First-principles data

Formula & Space group & Theory & Remark & Result \\
\hline
Ir (100)/AlInAs$_2$ (100) [zincblende (110)] interface, coincidence cell 3 & - & r²SCAN+rVV10 & - & shortest distance across 2.41 Å; interface dipole 0.602 eV \\
Mg$_4$Ta$_2$O$_9$ (0001)/AlN (10$\bar{1}$0) interface & - & r²SCAN+rVV10 & - & work of separation 1.94 J/m²; shortest distance across 1.87 Å; interface dipole -2.25 eV \\
a-HfO$_2$ with a HfMn metal gate & - & DFT-r2SCAN & a learned potential made the glass; this method failed a lab check: effective work function on HfO₂ & effective work function 3.59 eV \\
Al (100)/Lu$_2$Si$_2$O$_7$ (110) interface & - & r²SCAN+rVV10 & this method failed a lab check: work of separation & work of separation 0.780 J/m² \\
R-3m RbHoSe2(0001) on Fm-3m SrF2(111) & - & r²SCAN+rVV10 with HSE06 band edges & 4f levels left out & valence offset (film less substrate) 7.27 eV; conduction offset (film less substrate) 0.760 eV \\
Fe (100)/MoSSe monolayer (Se side down) junction & - & r²SCAN+rVV10 with HSE06 band edges & this method failed a lab check: a barrier's change between two contacts, against spectra & electron barrier 0.622 eV; hole barrier 1.33 eV \\
Fm-3m Na2Se(111) on F-43m ZnSe(111)A, fit 3 & - & r²SCAN+rVV10 with HSE06 band edges & - & valence offset (film less substrate) -0.610 eV; conduction offset (film less substrate) -0.00444 eV \\
Cu$_2$SnTe$_3$ (010)/Ba$_2$CaWO$_6$ (001) interface, coincidence cell 2 & - & r²SCAN+rVV10 & this method failed a lab check: work of separation & work of separation 0.701 J/m² \\
Fm-3m MgO(100) on C2/m SrBi2O4(100) & - & r²SCAN+rVV10 with HSE06 band edges & - & valence offset (film less substrate) -0.536 eV; conduction offset (film less substrate) 2.62 eV \\
Au (111)/PbWO$_4$ (101) (scheelite type) stack & - & r²SCAN+rVV10 with HSE06 band edges & - & electron barrier 2.54 eV \\
V2C & Pbcn & DFT-r2SCAN & - & shear modulus 125 GPa; Young's modulus 324 GPa \\
Cmcm InVO4(011) on Cmcm Ta3N5(110) & - & r²SCAN+rVV10 with HSE06 band edges & - & valence offset (film less substrate) -2.53 eV; conduction offset (film less substrate) -0.119 eV \\
Ibam SiSe2(100) on P42/mnm FeF2(101) & - & r²SCAN+rVV10 with HSE06 band edges & - & valence offset (film less substrate) -0.822 eV; conduction offset (film less substrate) -1.88 eV \\
KBiS$_2$ (10$\bar{1}$4)/WSe$_2$ (0001) interface & - & r²SCAN+rVV10 & - & work of separation 0.344 J/m²; shortest distance across 3.47 Å; interface dipole -0.215 eV \\
P63/mmc Lu(0001) on P63/mmc Zr2N2S(0001) & - & r²SCAN+rVV10 & - & shortest distance across 2.45 Å; interface dipole -0.687 eV \\
LaScO$_3$ (100) on Cu$_3$NbS$_4$ (110) & - & r²SCAN+rVV10 with HSE06 band edges & - & valence offset (film less substrate) -1.56 eV; conduction offset (film less substrate) 1.70 eV \\